V8MgO20 (Pm) by r²SCAN+U+rVV10 → averaged Mg self-IFC 121 N/m, averaged V self-IFC 602 N/m, averaged O self-IFC 257 N/m
Na5OsO6 (C2/m) by DFT (r2SCAN) → averaged Na self-IFC 72 N/m, averaged Os self-IFC 746 N/m, averaged O self-IFC 189 N/m
RhCo8S8 (Fm-3m) by DFT (r2SCAN) → averaged Co self-IFC 235 N/m, averaged Rh self-IFC 196 N/m, averaged S self-IFC 231 N/m
Fe5B2 (Cmmm) by DFT (r2SCAN) → averaged Fe self-IFC 207 N/m, averaged B self-IFC 240 N/m
manganese(IV) carbonate (P21/c) by r²SCAN+U → averaged Mn self-IFC 456 N/m, averaged C self-IFC 836 N/m, averaged O self-IFC 416 N/m
IrScSr3O6 (R-3c) by DFT (r2SCAN) → averaged Sr self-IFC 124 N/m, averaged Sc self-IFC 265 N/m, averaged Ir self-IFC 579 N/m, averaged O self-IFC 171 N/m
Rb2Ni(SO4)2·6H2O (P21/c) by r²SCAN+U → averaged Rb self-IFC 35 N/m, averaged Ni self-IFC 230 N/m, averaged H self-IFC 258 N/m, averaged S self-IFC 1227 N/m, averaged O self-IFC 441 N/m
AlAuSe2 (Ibam) by r²SCAN+rVV10 → averaged Au self-IFC 101 N/m, averaged Al self-IFC 168 N/m, averaged Se self-IFC 151 N/m